the gas-phase silylation YCl3 + SiH2Cl2 → Y(SiHCl2)Cl2 + HCl | collision-limit rate theory on PW6B95-D3(BJ)//ωB97X-D3(BJ) (remark: not checked against measurements; no saddle was found, and the real rate may be far lower; a species has a lower isomer; an atom bridges the metal and another atom in the product) | log10 of the upper-bound bimolecular rate constant in cm³/(molecule·s) at 100 °C (high-pressure limit) -30.6 | log10 of the upper-bound bimolecular rate constant in cm³/(molecule·s) at 200 °C (high-pressure limit) -26.2 | log10 of the upper-bound bimolecular rate constant in cm³/(molecule·s) at 300 °C (high-pressure limit) -23.3 | log10 of the upper-bound bimolecular rate constant in cm³/(molecule·s) at 400 °C (high-pressure limit) -21.2
the gas-phase protolysis HfF4 + H2O2 → Hf(OOH)F3 + HF | collision-limit rate theory on r²SCAN-D4//ωB97X-D3(BJ) (remark: the same calculation in ωB97M-V missed its lab check on rates; no saddle was found, and the real rate may be far lower) | log10 of the upper-bound bimolecular rate constant in cm³/(molecule·s) at 100 °C (high-pressure limit) -13.3 | log10 of the upper-bound bimolecular rate constant in cm³/(molecule·s) at 200 °C (high-pressure limit) -12.4 | log10 of the upper-bound bimolecular rate constant in cm³/(molecule·s) at 300 °C (high-pressure limit) -11.9 | log10 of the upper-bound bimolecular rate constant in cm³/(molecule·s) at 400 °C (high-pressure limit) -11.5
gas-phase ligand exchange Co(tmeda)Cl2 + Al(CH3)3 → Co(tmeda)(CH3)Cl + Al(CH3)2Cl, tmeda: tetramethylethylenediamine | collision-limit rate theory on ωB97M-V//ωB97X-D3(BJ) (remark: not checked against measurements; no saddle was found, and the real rate may be far lower) | log10 of the upper-bound bimolecular rate constant in cm³/(molecule·s) at 100 °C (high-pressure limit) -13.0 | log10 of the upper-bound bimolecular rate constant in cm³/(molecule·s) at 200 °C (high-pressure limit) -12.0 | log10 of the upper-bound bimolecular rate constant in cm³/(molecule·s) at 300 °C (high-pressure limit) -11.3 | log10 of the upper-bound bimolecular rate constant in cm³/(molecule·s) at 400 °C (high-pressure limit) -10.9
In(OH)₂Cl + H₂O → In(OH)₃ + HCl (gas-phase protonolysis) | collision-limit rate theory on ωB97M-V//ωB97X-D3(BJ) (remark: this method missed its lab check on rates; no saddle was found, and the real rate may be far lower) | log10 of the upper-bound bimolecular rate constant in cm³/(molecule·s) at 100 °C (high-pressure limit) -21.5 | log10 of the upper-bound bimolecular rate constant in cm³/(molecule·s) at 200 °C (high-pressure limit) -18.9 | log10 of the upper-bound bimolecular rate constant in cm³/(molecule·s) at 300 °C (high-pressure limit) -17.3 | log10 of the upper-bound bimolecular rate constant in cm³/(molecule·s) at 400 °C (high-pressure limit) -16.1
the gas-phase ligand exchange TaHBr4 + BH3 → TaH2Br3 + BH2Br | collision-limit rate theory on r²SCAN-D4//ωB97X-D3(BJ) (remark: not checked against measurements; no saddle was found, and the real rate may be far lower) | log10 of the upper-bound bimolecular rate constant in cm³/(molecule·s) at 100 °C (high-pressure limit) -16.0 | log10 of the upper-bound bimolecular rate constant in cm³/(molecule·s) at 200 °C (high-pressure limit) -14.3 | log10 of the upper-bound bimolecular rate constant in cm³/(molecule·s) at 300 °C (high-pressure limit) -13.2 | log10 of the upper-bound bimolecular rate constant in cm³/(molecule·s) at 400 °C (high-pressure limit) -12.5
gas-phase insertion Ti(CH3)2Cp2 + SiH2 → Ti(SiH2CH3)(CH3)Cp2 | collision theory for hard spheres 5 Å across (remark: not checked against measurements; no saddle was found, and the real rate may be far lower; may be far slower at low pressure; a second search found a slower path, over a saddle) | log10 of the upper-bound bimolecular rate constant in cm³/(molecule·s) at 100 °C (high-pressure limit) -9.4 | log10 of the upper-bound bimolecular rate constant in cm³/(molecule·s) at 200 °C (high-pressure limit) -9.3 | log10 of the upper-bound bimolecular rate constant in cm³/(molecule·s) at 300 °C (high-pressure limit) -9.3 | log10 of the upper-bound bimolecular rate constant in cm³/(molecule·s) at 400 °C (high-pressure limit) -9.2
gas-phase protolysis Ni(tmeda)Cl2 + H2O2 → Ni(tmeda)(OOH)Cl + HCl, tmeda: tetramethylethylenediamine | collision-limit rate theory on r²SCAN-D4//ωB97X-D3(BJ) (remark: the same calculation in ωB97M-V missed its lab check on rates; no saddle was found, and the real rate may be far lower) | log10 of the upper-bound bimolecular rate constant in cm³/(molecule·s) at 100 °C (high-pressure limit) -19.1 | log10 of the upper-bound bimolecular rate constant in cm³/(molecule·s) at 200 °C (high-pressure limit) -17.2 | log10 of the upper-bound bimolecular rate constant in cm³/(molecule·s) at 300 °C (high-pressure limit) -15.9 | log10 of the upper-bound bimolecular rate constant in cm³/(molecule·s) at 400 °C (high-pressure limit) -15.0
NiCl₂ + H₂O₂ → Ni(OOH)Cl + HCl (gas-phase protonolysis) | collision-limit rate theory on CCSD(T)//ωB97X-D3(BJ) (remark: the same calculation in ωB97M-V missed its lab check on rates; no saddle was found, and the real rate may be far lower; a large T1 diagnostic) | log10 of the upper-bound bimolecular rate constant in cm³/(molecule·s) at 100 °C (high-pressure limit) -14.3 | log10 of the upper-bound bimolecular rate constant in cm³/(molecule·s) at 200 °C (high-pressure limit) -13.1 | log10 of the upper-bound bimolecular rate constant in cm³/(molecule·s) at 300 °C (high-pressure limit) -12.3 | log10 of the upper-bound bimolecular rate constant in cm³/(molecule·s) at 400 °C (high-pressure limit) -11.8